{"formula": "arsenopyrite-type RhSb2", "xc": "r2SCAN", "4d orbital population per Rh atom (occupied states)": 8.4, "occupied Rh 4d band center relative to the valence band maximum [eV]": -3.06, "5s orbital population per Sb atom (occupied states)": 1.7, "occupied Sb 5s band center relative to the valence band maximum [eV]": -9.60, "5p orbital population per Sb atom (occupied states)": 3.2, "occupied Sb 5p band center relative to the valence band maximum [eV]": -3.38}
{"formula": "Sn2InMg", "sg": "P4/mmm, tetragonal", "xc": "r2SCAN", "5p orbital population per Sn atom (occupied states)": 2.8, "EF-referenced center of mass of the occupied Sn 5p partial DOS [eV]": -2.92}
{"formula": "AgRuY4", "sg": "F-43m, cubic", "xc": "r2SCAN", "4d orbital population per Y atom (occupied states)": 2.0, "EF-referenced center of mass of the occupied Y 4d partial DOS [eV]": -1.48, "4d orbital population per Ru atom (occupied states)": 7.6, "EF-referenced center of mass of the occupied Ru 4d partial DOS [eV]": -2.00, "4d orbital population per Ag atom (occupied states)": 9.8, "EF-referenced center of mass of the occupied Ag 4d partial DOS [eV]": -4.87}
{"formula": "Bi4Zr", "sg": "I-42m, tetragonal", "xc": "r²SCAN+rVV10", "4d orbital population per Zr atom (occupied states)": 3.1, "EF-referenced center of mass of the occupied Zr 4d partial DOS [eV]": -1.93, "6s orbital population per Bi atom (occupied states)": 1.8, "EF-referenced center of mass of the occupied Bi 6s partial DOS [eV]": -10.80, "6p orbital population per Bi atom (occupied states)": 3.2, "EF-referenced center of mass of the occupied Bi 6p partial DOS [eV]": -2.54}
{"formula": "BaSeHI", "sg": "C2/m, monoclinic", "xc": "r²SCAN+rVV10", "5p orbital population per I atom (occupied states)": 5.8, "occupied I 5p band center relative to the valence band maximum [eV]": -1.54}
{"formula": "HgRbCsF6", "sg": "P3m1, trigonal", "xc": "r2SCAN", "2p orbital population per F atom (occupied states)": 5.6, "occupied F 2p band center relative to the valence band maximum [eV]": -1.67}
{"formula": "PbBa4TeBr2", "sg": "P2/m, monoclinic", "xc": "r²SCAN+rVV10", "5p orbital population per Ba atom (occupied states)": 6.0, "EF-referenced center of mass of the occupied Ba 5p partial DOS [eV]": -14.50, "6s orbital population per Pb atom (occupied states)": 1.8, "EF-referenced center of mass of the occupied Pb 6s partial DOS [eV]": -7.61, "6p orbital population per Pb atom (occupied states)": 4.5, "EF-referenced center of mass of the occupied Pb 6p partial DOS [eV]": -0.65}
{"formula": "MgHf12In3", "sg": "P4/mmm", "xc": "r2SCAN", "5d orbital population per Hf atom (occupied states)": 3.1, "EF-referenced center of mass of the occupied Hf 5d partial DOS [eV]": -1.54, "5s orbital population per In atom (occupied states)": 1.0, "EF-referenced center of mass of the occupied In 5s partial DOS [eV]": -6.56, "5p orbital population per In atom (occupied states)": 2.5, "EF-referenced center of mass of the occupied In 5p partial DOS [eV]": -2.75}
{"formula": "AlZnYGe2", "sg": "P3m1, trigonal", "xc": "r2SCAN", "4d orbital population per Y atom (occupied states)": 2.0, "EF-referenced center of mass of the occupied Y 4d partial DOS [eV]": -3.09, "3d orbital population per Zn atom (occupied states)": 10, "EF-referenced center of mass of the occupied Zn 3d partial DOS [eV]": -7.82, "3p orbital population per Al atom (occupied states)": 2.0, "EF-referenced center of mass of the occupied Al 3p partial DOS [eV]": -4.97}
{"formula": "SnSbF5", "sg": "Cc, monoclinic", "xc": "r2SCAN", "5p orbital population per Sb atom (occupied states)": 1.2, "occupied Sb 5p band center relative to the valence band maximum [eV]": -4.16, "2p orbital population per F atom (occupied states)": 5.6, "occupied F 2p band center relative to the valence band maximum [eV]": -3.89}
{"formula": "GaV3Ta2", "sg": "R-3m, rhombohedral", "xc": "r2SCAN", "5d orbital population per Ta atom (occupied states)": 4.0, "EF-referenced center of mass of the occupied Ta 5d partial DOS [eV]": -1.69, "3d orbital population per V atom (occupied states)": 4.0, "EF-referenced center of mass of the occupied V 3d partial DOS [eV]": -1.45, "4s orbital population per Ga atom (occupied states)": 1.1, "EF-referenced center of mass of the occupied Ga 4s partial DOS [eV]": -7.48}
{"formula": "NiRbCs2Br6", "sg": "P-3m1, trigonal", "xc": "r²SCAN+U+rVV10", "5p orbital population per Cs atom (occupied states)": 6.0, "EF-referenced center of mass of the occupied Cs 5p partial DOS [eV]": -6.85, "4p orbital population per Rb atom (occupied states)": 6.0, "EF-referenced center of mass of the occupied Rb 4p partial DOS [eV]": -9.62, "3d orbital population per Ni atom (occupied states)": 8.3, "EF-referenced center of mass of the occupied Ni 3d partial DOS [eV]": -3.47}
{"formula": "PuSrBaN3", "sg": "C2/c, monoclinic", "xc": "r2SCAN", "5p orbital population per Ba atom (occupied states)": 5.9, "occupied Ba 5p band center relative to the valence band maximum [eV]": -13.37, "6d orbital population per Pu atom (occupied states)": 2.1, "occupied Pu 6d band center relative to the valence band maximum [eV]": -2.85, "5f orbital population per Pu atom (occupied states)": 5.0, "occupied Pu 5f band center relative to the valence band maximum [eV]": -1.36}
{"formula": "CuAl6(PO4)4(OH)8·4H2O", "sg": "P-1, triclinic", "xc": "r²SCAN+U", "3p orbital population per P atom (occupied states)": 1.1, "occupied P 3p band center relative to the valence band maximum [eV]": -5.16, "2p orbital population per O atom (occupied states)": 5.1, "occupied O 2p band center relative to the valence band maximum [eV]": -3.20}
{"formula": "Ga4In4Mg", "sg": "I4/mmm, tetragonal", "xc": "r2SCAN", "4p orbital population per Ga atom (occupied states)": 1.8, "EF-referenced center of mass of the occupied Ga 4p partial DOS [eV]": -3.86}
{"formula": "BiBa7Te5", "sg": "Cmcm, orthorhombic", "xc": "r²SCAN+rVV10", "5s orbital population per Te atom (occupied states)": 1.9, "EF-referenced center of mass of the occupied Te 5s partial DOS [eV]": -11.40, "5p orbital population per Te atom (occupied states)": 5.4, "EF-referenced center of mass of the occupied Te 5p partial DOS [eV]": -3.11}
{"formula": "AgAcTeSe", "sg": "R-3m, rhombohedral", "xc": "r²SCAN+rVV10", "4d orbital population per Ag atom (occupied states)": 9.9, "occupied Ag 4d band center relative to the valence band maximum [eV]": -3.62, "6d orbital population per Ac atom (occupied states)": 1.9, "5f orbital population per Ac atom (occupied states)": 0.5, "occupied Ac 5f band center relative to the valence band maximum [eV]": -2.51, "5s orbital population per Te atom (occupied states)": 1.7}
{"formula": "VHf2Si2", "sg": "P4/mbm, tetragonal", "xc": "r2SCAN", "5d orbital population per Hf atom (occupied states)": 3.3, "EF-referenced center of mass of the occupied Hf 5d partial DOS [eV]": -2.57, "3d orbital population per V atom (occupied states)": 3.9, "EF-referenced center of mass of the occupied V 3d partial DOS [eV]": -1.39, "3p orbital population per Si atom (occupied states)": 3.0, "EF-referenced center of mass of the occupied Si 3p partial DOS [eV]": -3.57}
{"formula": "Zr2CoP2", "sg": "P63/mmc", "xc": "r2SCAN", "4d orbital population per Zr atom (occupied states)": 3.2, "EF-referenced center of mass of the occupied Zr 4d partial DOS [eV]": -3.12, "3d orbital population per Co atom (occupied states)": 7.9, "EF-referenced center of mass of the occupied Co 3d partial DOS [eV]": -2.15, "3p orbital population per P atom (occupied states)": 3.8, "EF-referenced center of mass of the occupied P 3p partial DOS [eV]": -4.38}
{"formula": "Sc5GeS5", "sg": "C2/m, monoclinic", "xc": "r2SCAN", "3d orbital population per Sc atom (occupied states)": 1.8, "4s orbital population per Ge atom (occupied states)": 1.4, "EF-referenced center of mass of the occupied Ge 4s partial DOS [eV]": -8.92, "4p orbital population per Ge atom (occupied states)": 3.4, "EF-referenced center of mass of the occupied Ge 4p partial DOS [eV]": -2.21, "3p orbital population per S atom (occupied states)": 4.8}
{"formula": "TlRb4Cl5", "sg": "I4/m, tetragonal", "xc": "r²SCAN+rVV10", "4p orbital population per Rb atom (occupied states)": 6.0, "occupied Rb 4p band center relative to the valence band maximum [eV]": -9.17, "6s orbital population per Tl atom (occupied states)": 1.9, "occupied Tl 6s band center relative to the valence band maximum [eV]": -3.14, "6p orbital population per Tl atom (occupied states)": 0.8, "3p orbital population per Cl atom (occupied states)": 5.7}
{"formula": "SnCrNaSe4", "sg": "Pm, monoclinic", "xc": "r²SCAN+rVV10", "3d orbital population per Cr atom (occupied states)": 4.7, "occupied Cr 3d band center relative to the valence band maximum [eV]": -1.91, "5s orbital population per Sn atom (occupied states)": 1.3, "occupied Sn 5s band center relative to the valence band maximum [eV]": -7.60, "5p orbital population per Sn atom (occupied states)": 2.1, "4p orbital population per Se atom (occupied states)": 4.6}
{"formula": "Eu4B4O11F2", "sg": "C2/c, monoclinic", "xc": "r2SCAN", "5d orbital population per Eu atom (occupied states)": 1.0, "occupied Eu 5d band center relative to the valence band maximum [eV]": -3.38, "4f orbital population per Eu atom (occupied states)": 6.2, "occupied Eu 4f band center relative to the valence band maximum [eV]": -1.04, "2p orbital population per B atom (occupied states)": 1.0, "occupied B 2p band center relative to the valence band maximum [eV]": -5.11}
{"formula": "Pt2AuGa2", "sg": "P4/mbm", "xc": "r2SCAN", "5d orbital population per Pt atom (occupied states)": 9.0, "EF-referenced center of mass of the occupied Pt 5d partial DOS [eV]": -4.18, "5d orbital population per Au atom (occupied states)": 9.7, "EF-referenced center of mass of the occupied Au 5d partial DOS [eV]": -4.54, "4s orbital population per Ga atom (occupied states)": 1.1, "EF-referenced center of mass of the occupied Ga 4s partial DOS [eV]": -7.97}
{"formula": "Sc6Si2Se3S", "sg": "C2/m, monoclinic", "xc": "r2SCAN", "3p orbital population per S atom (occupied states)": 4.8, "EF-referenced center of mass of the occupied S 3p partial DOS [eV]": -5.30}
{"formula": "ScPd3In2", "sg": "P4/mmm", "xc": "r2SCAN", "3d orbital population per Sc atom (occupied states)": 1.7, "EF-referenced center of mass of the occupied Sc 3d partial DOS [eV]": -2.51, "4d orbital population per Pd atom (occupied states)": 9.3, "EF-referenced center of mass of the occupied Pd 4d partial DOS [eV]": -3.39, "5s orbital population per In atom (occupied states)": 1.1, "EF-referenced center of mass of the occupied In 5s partial DOS [eV]": -6.43}
{"formula": "ZnTlCsBr4", "sg": "P21/m, monoclinic", "xc": "r²SCAN+rVV10", "5p orbital population per Cs atom (occupied states)": 6.0, "occupied Cs 5p band center relative to the valence band maximum [eV]": -6.96, "6s orbital population per Tl atom (occupied states)": 2.0, "occupied Tl 6s band center relative to the valence band maximum [eV]": -3.34, "6p orbital population per Tl atom (occupied states)": 0.8, "3d orbital population per Zn atom (occupied states)": 10}
{"formula": "C36H30I2P2Pd", "sg": "P-1, triclinic", "xc": "r²SCAN+rVV10", "5p orbital population per I atom (occupied states)": 5.4, "occupied I 5p band center relative to the valence band maximum [eV]": -0.95}
{"formula": "C18H24N10O12Zn", "sg": "P-1, triclinic", "xc": "r²SCAN+rVV10", "3d orbital population per Zn atom (occupied states)": 10, "occupied Zn 3d band center relative to the valence band maximum [eV]": -3.36, "2p orbital population per C atom (occupied states)": 2.5, "occupied C 2p band center relative to the valence band maximum [eV]": -4.65, "2p orbital population per O atom (occupied states)": 4.8, "occupied O 2p band center relative to the valence band maximum [eV]": -2.92}
{"formula": "LaRh4Sn6", "sg": "I-42m", "xc": "r2SCAN", "5d orbital population per La atom (occupied states)": 2.1, "EF-referenced center of mass of the occupied La 5d partial DOS [eV]": -3.13, "4f orbital population per La atom (occupied states)": 0.2, "EF-referenced center of mass of the occupied La 4f partial DOS [eV]": -2.13, "4d orbital population per Rh atom (occupied states)": 8.5, "EF-referenced center of mass of the occupied Rh 4d partial DOS [eV]": -3.08}
{"formula": "EuSr3Cl8", "sg": "I4/mmm, tetragonal", "xc": "r²SCAN+rVV10", "5d orbital population per Eu atom (occupied states)": 0.8, "occupied Eu 5d band center relative to the valence band maximum [eV]": -5.82, "4f orbital population per Eu atom (occupied states)": 7.0, "occupied Eu 4f band center relative to the valence band maximum [eV]": -0.09, "3p orbital population per Cl atom (occupied states)": 5.7, "occupied Cl 3p band center relative to the valence band maximum [eV]": -5.39}
{"formula": "Ba2EuAs2O8", "sg": "R-3m, rhombohedral", "xc": "r2SCAN", "5p orbital population per Ba atom (occupied states)": 5.9, "occupied Ba 5p band center relative to the valence band maximum [eV]": -14.82, "5d orbital population per Eu atom (occupied states)": 0.7, "occupied Eu 5d band center relative to the valence band maximum [eV]": -6.58, "4f orbital population per Eu atom (occupied states)": 7.0, "occupied Eu 4f band center relative to the valence band maximum [eV]": -0.09}